First-principles data

ordered Sn0.25Ge0.375Si0.375 (P3m1), Mn_Si center (site 3 of 3), substitution level 1/12
functional: LDA
substitutional energy: 1.88 eV

wurtzite ZnSe (P63mc), (10-10) surface, 13.8 Å film
functional: HSE06@PBE
VBM depth below vacuum: 6.31 eV
lab value: ZnSe (F-43m): ionisation energy 6.82 eV (vacuum-cleaved surface)

indium pyrosilicate (C2/m), N_O center (site 2 of 3), dopant: N, 14.3%
functional: HSE
calculated E_gap (HOMO-LUMO): 2.491 eV
net spin magnetisation per cell: 1 μ_B
maximum site-projected spin moment: 0.555 μ_B

Ti6AgAu intermetallic (Fm-3m), neutral Ag_Ti center, supercell of 32 atoms
functional: GGA-PBE
DOS within ~0.4 eV of EF: 1.558 states/eV per atom
DOS spin polarization near EF: 0.08 %
maximum site-projected spin moment: 0.221 μ_B

platinum diarsenide (P-3m1), (10-11) surface, 15.7 Å thick layer
functional: GGA-PBEsol
calculated bandgap energy: 0.00 eV
lab value: bulk PtAs2 (Pa-3): band gap 0.55 eV

Ta2NbN3 (tantalum niobium nitride) (P-6), neutral V_Nb center, supercell of 36 atoms
functional: GGA-PBE
mean outward relaxation of the nearest neighbours around the defect: 0.060 angstrom
maximum change in position of a host atom: 0.095 angstrom

Hg3Zn3Se5Te (P3m1)
functional: GGA-PBEsol
formation energy per atom: -0.37 eV per atom

ditantalum silicide (I4/mcm), neutral H_i center, supercell of 24 atoms
functional: LDA
DOS within ~0.4 eV of EF: 0.564 states/eV per atom

rock salt zirconium(III) nitride (Fm-3m), (001) surface, 15.9 Å thick layer
functional: GGA-PBEsol
E_vac − EF: 2.37 eV
lab value: ZrN (Fm-3m): work function 3.9 eV

titanium monosilicide (Cmmm), (010) surface, 12.5 Å thick layer
functional: GGA-PBE
E_vac − EF: 3.56 eV

ordered Zr0.5Ti0.5O2 (Pmc21), (110) surface, 10.7 Å thick layer
functional: GGA-PBEsol
surface energy γ: 0.46 J m⁻²

Ta2VMoO6 (tantalum vanadium molybdenum oxide) (R3)
functional: vdW-DF
remark: doubtful: it includes the strain energy of another functional's geometry
formation energy per atom: -2.30 eV per atom